First-principles data

non-crystalline Si<sub>0.3333</sub>O<sub>0.6667</sub>, Sn at the Si position (Sn<sub>Si</sub>), site average, E<sub>F</sub> − E<sub>V</sub> = 0, elemental references: α-Sn, Si by r2SCAN (remark: the same calculation in HSE06 failed its lab check; a learned potential made the glass) -> E<sub>f</sub> (q = +1) 5.20 eV, E<sub>f</sub> (q = 0) 4.91 eV, E<sub>f</sub> (q = -1) 9.46 eV, E<sub>f</sub> (q = -2) 14.45 eV
non-crystalline In<sub>0.1429</sub>Ga<sub>0.1429</sub>Zn<sub>0.1429</sub>O<sub>0.5714</sub>, Pt at an interstitial site (Pt<sub>i</sub>), averaged over sites, Fermi level at top of valence band, platinum in equilibrium with its fcc metal by r2SCAN (remark: the same calculation in HSE06 failed its lab check; a learned potential made the glass; only 2 of 6 sites gave a value) -> E<sub>f</sub> (q = -1) 5.14 eV